Simulation summary

compound; symmetry; theory; remark; me* [m0]
CsInMo2O8; P-3m1; PBEsol; doubtful; 2.95